| Compound | Space group | Theory | Theoretical band gap [eV] |
|---|---|---|---|
| GaAlN2 | Pmmn | GW (G₀W₀@HSE06) | 4.0 |